Calculated properties

* 2H-WSe2, O(Se)-V(Se) complex, 2H, lattice fixed at experiment, q = -1, Cs (nearly C3v): HSE mean distance from O to 3 W neighbours (for the defect's O) 2.041 Å